Calculated properties

crystal; symmetry; functional; abs. cross section per particle volume (small sphere in water, 400–700 nm) [μm²/μm³]; abs. cross section per particle volume (small sphere in water, 700–1350 nm) [μm²/μm³]
CaY2Ag6; P6/mmm, No. 191; r²SCAN; 38; 4.2
Er5Pt2Bi; I4/mcm, No. 140; r²SCAN; 20; 6.1
Pt5Al2Ge; Pbam, No. 55; r²SCAN; 15; 4.7
Zr2CrIn; P4/mmm; r²SCAN; 9.9; 3.6
AgAuF2; R-3m, No. 166; r²SCAN; 1.8; 0.46
Ca2LaAl9; R-3m, No. 166; r²SCAN; 12; 3.2
LaNiIr; C2/m, No. 12; r²SCAN; 12; 3.7
Ba2PtZn7; P-4m2, No. 115; r²SCAN; 23; 4.4
CuMg3O4; Pm-3m, No. 221; r²SCAN; 8.5; 44
ZrAgZn2; Cmcm, No. 63; r²SCAN; 16; 5.7
TiPt2Zn2Ga; Pmc2_1, No. 26; r²SCAN; 12; 4.6
HfCrMn; Imma, No. 74; r²SCAN; 13; 4.2
HfZr5; P-62m, No. 189; r²SCAN; 11; 3.7
La2Ni2Ge2C; C2/m, No. 12; r²SCAN; 18; 6.7
Ag3In2Ga2; C2/m, No. 12; r²SCAN; 9.6; 3.0
NiZn2; Cmcm, No. 63; r²SCAN; 17; 4.5
Sc3Sb2Se; Immm, No. 71; r²SCAN; 13; 7.7
Ba4Ir3Ag; Pm, No. 6; r²SCAN; 14; 5.8
Sc4IrAu2; R-3m, No. 166; r²SCAN; 22; 5.5
Mg6AuIn; P4/mmm; r²SCAN; 8.8; 2.3
VMnFeIr; F-43m; r²SCAN; 9.0; 2.7
Ca2Mg6In3; P-62m, No. 189; r²SCAN; 17; 4.5
Mg4AuZn; I422, No. 97; r²SCAN; 11; 1.5
La2Au2Ge3; Cmcm, No. 63; r²SCAN; 13; 4.9
YTi2CoIr; I4mm, No. 107; r²SCAN; 12; 5.4
Pd2PtGa; Fmmm, No. 69; r²SCAN; 15; 4.5
Y3Cu2In4; C2/m; r²SCAN; 17; 5.4
Mg4SnBi; C2/m, No. 12; r²SCAN; 8.9; 8.3
Ti3Ni7; C2/m, No. 12; r²SCAN; 8.3; 3.0
MgPtAl5; P4/mmm, No. 123; r²SCAN; 10; 2.8
Mg5CuAg6; Immm; r²SCAN; 16; 1.6
CaLa2Pt; Cmcm; r²SCAN; 30; 5.0